Compound; Space group; Case; Functional; DOS within ~0.2 eV of EF [states/eV per atom]
NbRh8; I4/mmm; (100) surface, 8.1 Å film; HISS; 0.830